Calculated properties

We ran r2SCAN+rVV10 on the reaction Ga(C2H5)3(g) + H* → Ga(C2H5)2* + C2H6(g) (exchange with a surface group; the molecule's C atom bonds to the surface group's H atom, and the rest of the molecule stays on the surface) at a surface N atom on H-covered AlN(000-1) (H on three top atoms in four, 1.00 nm² cell) (remark: not checked against measurements) and found that its binding energy before reaction (negative if bound) is -1.82 eV, its reaction energy from separated reactants to separated products is -1.17 eV, its energy change from separated reactants to products still adsorbed on the surface is -1.46 eV and its ΔE_des of the gaseous product is 0.30 eV.
We ran rev-vdW-DF2//r2SCAN+rVV10 on the etch step (*Ge)SiCl3 + Cl(g) → *Ge• + SiCl4(g) (Cl• breaking the last Si-Ge back bond, from the Si side; once the site has reacted with 2 Cl2; Ge in place of two of the site's Si neighbours) on Si(100)-(2×1) surface with every surface dimer terminated by one Cl per atom (1.18 nm² slab cell) (remark: not checked against measurements; includes the strain of a crowded layer; without the halogen atom's spin-orbit coupling) and found that its initial-state adsorption energy E_ads (negative values indicate binding) is -0.47 eV, its reaction energy from the separated reactants to the separated products is -4.29 eV and its reaction energy with products still adsorbed, relative to the separated reactants is -4.60 eV.
We ran rev-vdW-DF2//r2SCAN+rVV10 on the reaction O-H* + BMe3 → O-BMe2* + CH4 (first ligand exchange) on (101) surface of α-cristobalite SiO2 with 4.9 Q³ silanols per nm² (A_cell = 1.63 nm²) (remark: not checked against measurements) and found that its initial-state adsorption energy ΔE_ads (negative if energetically favourable) is -0.36 eV, its reaction energy from separated reactants to separated products is -1.49 eV, its relative energy of the adsorbed product state before desorption (separated reactants = 0) is -1.62 eV and its energy required to desorb the gaseous product is 0.13 eV.
We ran r2SCAN+rVV10 on the etch step (*Si)2(*SiH)Ge(OH) + H2O(g) → (*Si)(*SiH)Ge(OH)2 + *SiH (H2O breaking the Ge-Si back bond) on H-terminated Si0.5Ge0.5(100)-(2×1) with one H per dimer atom (1.22 nm² slab cell, reaction at the Ge with starting bonds of 1.81 Å to O and 2.40, 2.42 and 2.46 Å to Si, of which the 2.42 Å one is cleaved) (remark: not checked against measurements; one random arrangement of the alloy) and found that its binding energy of the reactant to the surface (negative if bound) is -0.50 eV and its reaction energy from separated reactants to product is 0.27 eV.
We ran HSE06-D3(BJ)//r2SCAN+rVV10 with a ωB97M-V cluster correction on the reaction Si2H6(g) → SiH3* + SiH3* (dissociative adsorption) at the two atoms of one dimer (bare Si and bare Si) on H-terminated Si0.75Ge0.25(001)-(2×1) apart from the reaction site (in-plane supercell area 2.41 nm²) (remark: not checked against measurements; one random arrangement of the alloy) and found that its binding energy before reaction (negative if bound) is -0.56 eV and its reaction energy relative to the separated reactants is -2.79 eV.
We ran RPBE//r2SCAN+rVV10 on the reaction GeH4(g) → GeH3* + H* (dissociative adsorption; GeH3 goes to the C atom and H to the Si atom) at the two atoms of one dimer (bare Si and bare C) on clean Si(001)-2×1 (2.36 nm² cell) (remark: not checked against measurements) and found that its binding energy before reaction (negative if bound) is 0.04 eV, its reaction energy relative to the separated reactants is -1.36 eV and its energy change from the separated reactants to the product, at the best site located is -1.96 eV.
When the etch step F2(g) → F (near the surface, with no covalent bond to it) + F (on 1 B) (F2 breaking its F-F bond) on monolayer h-BN (A_cell = 1.35 nm²) is calculated with RPBE//r2SCAN+rVV10 (remark: not checked against measurements), the binding energy of the reactant to the surface (negative if bound) is -0.12 eV.
We ran RPBE//r2SCAN+rVV10 on the etch step CH2F2(g) → CH2F (on 1 O) + F (on 2 Zn) (CH2F2 breaking its C-F bond) on adsorbate-free amorphous InGaZnO4 (A_cell = 1.16 nm²) (remark: not checked against measurements; one patch of a glass that a learned potential made) and found that its binding energy of the reactant to the surface (negative if bound) is -0.11 eV and its reaction energy from separated reactants to product is -1.06 eV.
We ran RPBE//r2SCAN+rVV10 on the reaction N-MoF5* + N2H4 → N-MoF4(NHNH2)* + HF (co-reactant's ligand exchange; following N-H* + MoF6 → N-MoF5* + HF; the grafted Mo is bonded to one N of the surface; one surface proton has also moved) on β-phase Si3N4(0001) with surface group densities of 6.0 nm⁻² (NH2) and 6.0 nm⁻² (NH) (in-plane supercell area 1.50 nm²) (remark: not checked against measurements) and found that its binding energy before reaction (negative if bound) is 0.33 eV, its reaction energy from separated reactants to separated products is 0.38 eV, its best-site reaction energy including product desorption, from separated reactants to separated products (best of the sites found) is 0.46 eV, its energy change from separated reactants to products still adsorbed on the surface is 0.14 eV and its ΔE_des of the gaseous product is 0.24 eV.
We ran rev-vdW-DF2//r2SCAN+rVV10 on the ligand transfer F* + Sn(acac)2 → acac* + SnF(acac), which hands acac to a top Zr atom (originally bonded to 5 F and 3 O) on fluorinated m-ZrO2(-111) with 18.0 F/nm² (1.33 nm² slab cell) (remark: not checked against measurements; the starting site has a lower form; the surface is metastable, as it has a lower form) and found that its initial-state adsorption energy E_ads (negative values indicate binding) is -0.58 eV, its reaction energy from the separated reactants to the separated products is -0.58 eV, its reaction energy with products still adsorbed, relative to the separated reactants is -1.80 eV and its energy change on desorption of the gaseous product is 1.22 eV.
We ran RPBE//r2SCAN+rVV10 on the etch step COF2(g) → COF (on 1 Hf and 1 O) + F (on 2 Hf) (COF2 breaking its C-F bond) on bare monoclinic HfO2(001) (1.06 nm² cell) (remark: not checked against measurements; the surface is metastable, as it has a lower form) and found that its initial-state adsorption energy E_ads (negative values indicate binding) is -0.01 eV and its reaction energy from the separated reactants to the product is -2.20 eV.
When the reaction NH3(g) + CH3* → NH2* + CH4(g) (exchange with a surface group; the molecule's H atom bonds to the surface group's C atom, and the rest of the molecule stays on the surface) at a surface Ga atom on (0001)-oriented GaN with an otherwise H-terminated surface and one Si in place of the nearest top atom of the same kind that is not bound to the reacting site (θ_H = 0.75 ML, neighbouring Ga site occupied by H, cell area 1.05 nm²) is calculated with RPBE//r2SCAN+rVV10 (remark: not checked against measurements), the binding energy before reaction (negative if bound) is -1.13 eV, the reaction energy from separated reactants to separated products is -0.55 eV, the energy change from separated reactants to products still adsorbed on the surface is 0.00 eV and the ΔE_des of the gaseous product is -0.55 eV.
We ran RPBE//r2SCAN+rVV10 on the reaction NH3 → NH2* + H* (dissociative adsorption) on bare Ru(0001) (1.01 nm² cell) (remark: not checked against measurements) and found that its binding energy before reaction (negative if bound) is -0.63 eV and its reaction energy relative to the separated reactants is -0.62 eV.
We ran RPBE//r2SCAN+rVV10 on the reaction GaCH3(g) + H* → GaH(CH3)* (insertion in a surface bond) at a surface P atom on H:GaP(001)-2×2 (one H per dimer, 1.18 nm² cell) (remark: not checked against measurements) and found that its binding energy before reaction (negative if bound) is -0.09 eV and its reaction energy relative to the separated reactants is -0.88 eV.
When the reaction Si2H6(g) → SiH3* + SiH3* (dissociative adsorption) at the two atoms of one dimer (bare Si and bare Si) on Si0.25Ge0.75(001)-(2×1) with H background coverage around the reaction site, fully strained to Si (−3.0%) (in-plane supercell area 2.36 nm²) is calculated with HSE06-D3(BJ)//r2SCAN+rVV10 (remark: not checked against measurements; one random arrangement of the alloy), the binding energy before reaction (negative if bound) is -0.68 eV and the reaction energy relative to the separated reactants is -2.83 eV.
When the reaction O-H* + SiMe3(NMe2) → O-SiMe3* + HNMe2 (first ligand exchange) on hydroxylated (0001) surface of wurtzite-type ZnO, bearing 5.6 bridging OH groups per square nanometre (in-plane supercell area 1.08 nm²) is calculated with RPBE//r2SCAN+rVV10 (remark: not checked against measurements; a more strongly bound state lies off this path; the polar slab has an unscreened field), the binding energy before reaction (negative if bound) is 0.41 eV.